DFT results

Calculations on the first intermediate of Zr-O bond rupture in Zr(OH)F2-OZr(OH)3 (cluster representation of ZrO2) by HF and H3O⁺ in water (3 further explicit waters, etchant at 1 mol/L, its parts already together, a path on which the metal first binds the new group; at this point: with the bond whole and a new group other than water on the metal) with ωB97M-V/SMD//B3LYP-D4 yield a Zr-O Wiberg bond order (bond to the leaving group) of 0.94, an intrinsic atomic orbital charge on the central Zr of 1.84 e and an intrinsic atomic orbital charge on the leaving O of -0.78 e. With HSE06, we obtain for an In vacancy near the Al2O3/InP(001) interface with In termination (6.5 Å into the InP from interface 1, the upper cation-terminated (001) face of InP against Al2O3, at a site bonded to 4 P) (remark: one site in one model) a net spin moment (charge state -2) of 1 μB, a shortest distance across the vacancy, P-P (charge state -2) of 3.62 Å and a largest Hirshfeld spin of one atom, on P (charge state -2) of 0.65 μB. With PBEsol on rescaled r2SCAN geometries, we obtain for the Mn_Ir-C_i pair in Ir in Fm-3m (108-site supercell, 2.05 Å apart, sharing 4 host neighbours, C beside 5 Ir) (remark: not checked against measurements; the functionals find different magnetic states) a binding energy (positive if they attract) of 0.380 eV. With r2SCAN, we obtain for the C-C pair (C(P)–C(P)) in InP (charge +2, Cs symmetry, local vibrational mode: the 2nd highest of 5, in a phonon gap) (remark: its lab check passed, but had no case like this) a harmonic wavenumber of 249 cm-1, a harmonic wavenumber (64-site cell, one k-point) of 250 cm-1 and a harmonic wavenumber (¹³C in place of ¹²C at both of the defect's C) of 242 cm-1. With r2SCAN+rVV10, we obtain for the reaction O-H* + SiH2I2 → O-SiH2I* + HI (first ligand exchange) on a-InGaZnO4 slab with a surface OH concentration of 6.9 per nm² (1.16 nm² cell) (remark: one patch of a glass that a learned potential made) a zero-point correction to the adsorption energy before reaction of 0.04 eV and a zero-point correction to the reaction energy (from the separated reactants to the separated products) of -0.11 eV. With r2SCAN on r2SCAN+rVV10 geometries, we obtain for a surface Si atom (bonded to 3 Si, and to N of the adsorbate; 0.3 Å below the adsorbate-free surface's top heavy atom; one of 2 alike) beside the adsorbed product of the step Ti(NMe2)4 → Ti(NMe2)3* + NMe2* on pristine p(2×2)-reconstructed Si(100) with buckled dimers (coverage 0.85 per nm²) (remark: the product may have lower forms) a Bader charge of Si (ground state) of 0.79 e, a Bader charge of Si (with the core hole, counting its charge) of -0.27 e and a range of the initial-state Si 2p3/2 shifts over the like atoms (highest less lowest) of 0.27 eV. Calculations on adsorbed AlH(CH3) on NiAl(110) (mixed Al/Ni termination, PF3 precoverage 3.2 nm⁻²) (0.94 nm² cell) with rev-vdW-DF2 yield a net Bader charge on the adsorbate of 0.72 e, a work function change on adsorption of -0.25 eV and a highest harmonic wavenumber of the adsorbate of 3027 cm-1. With rev-vdW-DF2, we obtain for the reaction MoF6(g) + 14/3 SiH3Cl(g) → MoSi2(s) + 7/6 SiCl4(g) + 3/2 SiF4(g) + 7 H2(g) (remark: this method missed its lab check, putting depositions too far uphill) an electronic reaction energy of -8.26 eV, a reaction free energy with each gas at 1 bar (200 °C) of -10.05 eV, a reaction free energy with each gas at 1 bar (300 °C) of -10.38 eV and a reaction free energy with each gas at 1 bar (400 °C) of -10.72 eV. Calculations on an ordered monolayer of the phosphonic acid C18H39O3P (R-PO(OH)2 → RPO3H* + ½ H2, R = octadecyl) on pristine ZrN(100) (4.77 molecules per nm², 1 per cell) with rev-vdW-DF2 (remark: not checked against measurements) yield a reaction energy per molecule (from the uncoated surface and the gas, negative if favourable) of -5.26 eV, a reaction energy per area (from the uncoated surface and the gas, negative if favourable) of -25.1 eV/nm² and a work function of the uncoated surface of 2.73 eV. With transition-state theory on HSE06-D3(BJ)//r2SCAN+rVV10, we obtain for the ligand transfer F* + AlH(CH3)2 → H* + AlF(CH3)2, which hands H to a top In atom (originally bonded to 3 O and 3 F) on fluorinated bixbyite In2O3(111), F areal density 3.4 × 10¹⁴ cm⁻² (1.78 nm² cell) (remark: r2SCAN+rVV10 missed its lab check on barriers; a higher saddle may lie on the way; a lower path may exist; the barrier may be largely the molecule's release from another site; the products lie above the transition state; the reagent may bind far more strongly at the surface's O) a log10 of the rate constant of crossing the barrier in s⁻¹ (from the adsorbed state, 150 °C) of -0.6, a log10 of the rate constant of crossing the barrier in s⁻¹ (from the adsorbed state, 250 °C) of 2.1 and a log10 of the rate constant of crossing the barrier in s⁻¹ (from the adsorbed state, 350 °C) of 3.9. With r2SCAN, we obtain for monoclinic ZrO2 of space group P21/c doped with Sc at a 3.12% cation-site fraction and H at a 1.56% anion-site fraction (stress-free, one quasi-random Zr31ScO63H cell) (remark: not checked against measurements) a shortest edge of the pseudocubic cell of 5.156 Å, a middle edge of the pseudocubic cell of 5.215 Å and a longest edge of the pseudocubic cell of 5.333 Å. Calculations on Ba on Hf's site next to S on O's site in monoclinic HfO2 in P21/c (charge +2, on the O site with 3 Hf at 2.04 to 2.14 Å) with r2SCAN (remark: such values missed their lab check, which had only other elements) yield an initial-state Hf 4f binding-energy shift from the perfect crystal (one atom 2.6 Å from the defect's centre) of 0.62 eV, an initial-state Hf 4f binding-energy shift from the perfect crystal (one atom 3.3 Å from the defect's centre) of 0.40 eV, an initial-state Hf 4f binding-energy shift from the perfect crystal (one atom 3.6 Å from the defect's centre) of 0.32 eV and an initial-state Hf 4f binding-energy shift from the perfect crystal (one atom 3.7 Å from the defect's centre) of 0.67 eV. Calculations on a C interstitial defect (C(i)) in baddeleyite (ZrO2) (net spin 1 μB at charge -1 and 0 μB at charge -2, in a metastable form at charge -2) with HSE06 (remark: one charge is never the lowest (negative U); such energies were too low in their lab check) yield a vertical emission energy if radiative (electron capture at charge -1) of 0.44 eV and a vertical photoionization energy (electron release from charge -2) of 2.78 eV. Calculations on a single Bi adatom at a B step (with a triangular microfacet) of Ru(0001) with transition-state theory on PBEsol (remark: the same calculation in r2SCAN+rVV10 missed its lab check on barriers; the prefactor is assumed, and may be tenfold off) yield a rate per path of descending the step by exchange (25 °C) of 7.6e-08 s⁻¹, a rate per path of descending the step by exchange (100 °C) of 0.00055 s⁻¹, a rate per path of descending the step by exchange (250 °C) of 14 s⁻¹ and a rate per path of descending the step by exchange (400 °C) of 3700 s⁻¹. Calculations on the reaction N-H* + Al(NMe2)3 → N-Al(NMe2)2* + HNMe2 (first ligand exchange) on (0001) face of β-Si3N4 bearing 6.0 NH2 and 6.0 NH per 100 Å² (1.50 nm² cell) with HSE06-D3(BJ)//r2SCAN+rVV10 yield a lowest unoccupied level of the slab (after the step, with any gaseous product gone, relative to vacuum) of -0.80 eV. With r2SCAN, we obtain for an In atom (bonded to 5 O; 3.22 Å from the defect) at an O vacancy with one H 2.8 Å away (charge -1; as H on metal; the missing O was bonded to 3 In; the metals nearest to the vacant site are In at 1.4 Å, Zn at 2.0 Å, Zn at 2.4 Å, In at 2.5 Å and Zn at 3.2 Å) in a-In-Zn-O (cation ratio In:Zn = 2:1) (remark: not checked against measurements; a learned potential made the glass; the structure isn't a minimum in HSE06; it may ionize in a larger cell; metals trap two of the electrons, and in HSE06 such forms are almost never as stable as charge +1; without the cell's charged background, about 0.2 eV higher per unit of positive charge; with the core hole its sign may differ) an initial-state In 1s binding-energy shift (relative to its element's mean in the defect-free film) of -0.11 eV and an initial-state In 1s binding-energy shift (relative to the same atom without the defect) of -0.10 eV. Calculations on Pd substituting for Ga (Pd(Ga)) in Ga3AlP4 in P-43m (an ordered alloy, with the pure elements as reservoirs) with HSE06 (remark: a hybrid suits this metal reservoir poorly; not checked against measurements) yield a formation energy with Fermi level in mid gap of 2.09 eV, a most stable charge with Fermi level in mid gap of -1 e, a formation energy with Fermi level at valence band top (charge +1) of 1.87 eV, a formation energy with Fermi level at valence band top (charge 0) of 2.24 eV, a formation energy with Fermi level at valence band top (charge -1) of 3.23 eV and a formation energy with Fermi level at valence band top (charge -2) of 4.61 eV. With r2SCAN+rVV10, we obtain for a wurtzite Al0.67Sc0.33N(0001) film sandwiched between two Pt(111) electrodes under short-circuit boundary conditions (8 cation planes thick, ordered alloy with zigzag chains of the rarer cation, fcc Pt strained to fit the film, abrupt single-domain model, with Sc in place of all the outermost cations at its top interface) (remark: not checked against measurements; such voltages were far off in lab checks, mostly with the wrong sign) a built-in voltage (top electron barrier minus bottom, at zero displacement field) of 0.62 V. Calculations on the O-W pair (O(i)–W(Hf)) in HfZrO4 in Pc (polar orthorhombic phase, Hf and Zr in alternate (001) planes, charge -1, spin 1/2, about C1 symmetry, nucleus: O with 1 W at 2.10 Å, 2 Zr at 2.22 to 2.38 Å and 1 Hf at 2.31 Å, 2.1 Å from the atom with the most spin) with PBEsol on HSE06 geometries (remark: the sign means little, as η is near 1) yield a quadrupole coupling eQVzz/h of ¹⁷O of 1.43 MHz. Calculations on Tc substituting for Al (Tc(Al)) in sapphire (Al2O3) (charge +2, spin 1, about C1 symmetry, nucleus: O with 1 Tc at 1.87 Å and 3 Al at 1.91 to 2.11 Å, 1.87 Å from the atom with the most spin) with DD-PBE0 on HSE06 geometries yield an isotropic ¹⁷O hyperfine coupling a of -1.53 MHz, an axial ¹⁷O hyperfine coupling b (A∥ = a + 2b) of -7.27 MHz and a net spin on the atom (in its Voronoi cell) of 0.077 electrons. With LAK on r2SCAN geometries, we obtain for an O atom (bonded to 3 In and 1 Ga at 1.88 to 2.29 Å) in a-In-Ga-O (cation ratio In:Ga = 3:1) (defect-free, quenched sample 5) (remark: such values missed their lab check; a learned potential made the glass) a quadrupole coupling C_Q of ¹⁷O of 1.68 MHz. With ωB97X-D3(BJ), we obtain for the reactant-side complex (gas-phase ligand exchange, GaH(C2H5)2 + BH3 → GaH2(C2H5) + BH2CH2CH3) (singlet) a B-C distance (bond that the reaction forms) of 3.52 Å and a B-C Mayer bond order (bond that the reaction forms) of 0.00. Calculations on a Zn atom (bonded to 4 O at 1.88 to 2.40 Å) in a-Ga-Zn-O (cation ratio Ga:Zn = 1:2) (defect-free, quenched sample 4) with r2SCAN with semicore states (remark: such values missed their lab check; a learned potential made the glass) yield a quadrupole coupling C_Q of ⁶⁷Zn of 49.5 MHz. With optB88-vdW//rev-vdW-DF2, we obtain for HCHO* dissociation to HCO* + H* on CO/Rh(111) with 9.9 CO species/nm² (1.01 nm² cell) (remark: the same calculation in rev-vdW-DF2 missed its lab check on clean surfaces' barriers; the barrier may be too high, as the path starts above the reactants' lowest state; any barrier to entering the layer is left out) an energy of the transition state relative to the gas-phase reactant of -0.17 eV. With HSE06 on r2SCAN geometries, we obtain for an O atom (bonded to 4 In; 2.82 Å from the defect) at interstitial H (charge -1; as H on metal; nearest metals In at 1.8 Å, In at 2.1 Å, In at 2.8 Å, In at 3.1 Å and In at 3.2 Å) in a-In-Zn-O (cation ratio In:Zn = 5:1) (remark: such values missed their lab check; a learned potential made the glass; usually not the lowest form at this charge) a quadrupole coupling C_Q of ¹⁷O of -2.69 MHz. With transition-state theory on PBE0-D3(BJ), we obtain for the gas-phase reaction GaMe2(StBu) → GaMe2(SH) + Me2C=CH2 (remark: not checked against measurements) a log10 of the high-pressure rate constant in s⁻¹ (400 °C) of -2.6. Calculations on the third reaction intermediate for H3PO4-induced rupture of the Si-O bond in a SiF3-OSi(OH)3 cluster representing SiO2, in aqueous solution (1 further explicit water, etchant at 1 mol/L, associative path; at this point: adduct) with B3LYP-D4/C-PCM yield a Si-O distance (bond to the leaving group) of 1.948 Å. With LAK on r2SCAN geometries, we obtain for a Ga atom (bonded to 5 O; 2.94 Å from the defect) at interstitial H (charge -1; as H on metal; nearest metals In at 1.9 Å, In at 2.2 Å, In at 2.7 Å, In at 2.8 Å and Ga at 2.9 Å) in amorphous In-Ga-Zn oxide (In:Ga:Zn = 3:2:1) (remark: such values missed their lab check; a learned potential made the glass; usually not the lowest form at this charge) a quadrupole coupling C_Q of ⁷¹Ga of 14.7 MHz. Calculations on the reaction SiH4* → SiH3* + H* on Si-terminated NiSi2(111) precovered with 5.2 CH2CHCH2 per nm² (1.15 nm² cell) with optB88-vdW//rev-vdW-DF2 (remark: the same calculation in rev-vdW-DF2 missed its lab check on clean surfaces' barriers; the layer has a lower arrangement that the search missed; the surface itself rearranges; the search may have missed a lower arrangement of the layer; it binds differently on the clean surface) yield an energy of the transition state less that on the clean surface, both relative to the gas of 0.55 eV. With r2SCAN, we obtain for the Si-Si pair (Si(Ge)–Si(Ge)) in Ge (at the measured lattice, charge 0, D3d symmetry, local vibrational mode: the 3rd highest of 3, shared by the defect's Si and Si, 2-fold degenerate) an isotope shift of the harmonic wavenumber (³⁰Si in place of ²⁸Si at both of the defect's Si) of -9.4 cm-1. With r2SCAN+rVV10, we obtain for the removal of one surface atom as AlI(g) on Al(100) slab, initially bare, with I surface coverage of 12.6 atoms per square nanometre (1.27 nm² cell) (remark: not checked against measurements; a lower structure may exist; a rebuilt layer, which a real surface needn't reach; an upper bound; its electronic state is in doubt; may include the layer's own relaxation) a removal energy (at the easiest site found, with any ligands taken from the surface) of 1.25 eV. Calculations on a Mo interstitial defect (Mo(i)) in Ta2AlC in P63/mmc with r2SCAN (remark: not checked against measurements) yield a solution energy (against bulk Mo) of 2.72 eV.